formula  case  theory  remark  ¹¹⁵In isotropic hyperfine coupling constant [MHz]  smallest-magnitude eigenvalue of the In-115 hyperfine matrix [MHz]  middle eigenvalue of the In-115 hyperfine matrix (ordered by magnitude) [MHz]  ¹¹⁵In HFCC (largest-magnitude principal component) [MHz]
InGaZnO₄ in a low-density amorphous state at 4.75 g/cm³  In atom (neighbours O at 2.12, 2.17, 2.21, 2.28 and 2.39 Å; H at 1.95 Å; nearest metal Ga at 3.07 Å; 1.95 Å from the defect) at an O vacancy holding two H (charge +1; as two H on metals; the missing O was bonded to 1 In and 3 Zn; nearest metals Zn at 1.8 Å, In at 2.0 Å, Zn at 2.1 Å, Zn at 3.0 Å and Zn at 3.1 Å)  HSE06 on r²SCAN geometries  a learned potential made the glass; the structure isn't a minimum in HSE06; this method's Ga and In couplings were 30 to 70% too small in two measured radicals; the isotropic part lacks core polarization; this form is never the stable one in HSE06  184  172  172  208